First-principles data

## boron nitride in F-43m, no. 216, V_N–Si_B center, charge +1, spin 1/2, about Cs symmetry, nucleus: B with 4 N at 1.56 to 1.57 Å, 2.49 Å from the atom with the most spin, mean of 2 alike
HSE06 results
remark: in a test radical the isotropic part was over 25% off the all-electron value
smallest-magnitude principal value of the ¹¹B hyperfine tensor: 6.81 MHz
boron-11 HFC principal value (second largest in magnitude): 7.14 MHz
principal ¹¹B hyperfine coupling constant with the largest absolute value: 11.0 MHz
core contribution to A_iso(¹¹B): -1.04 MHz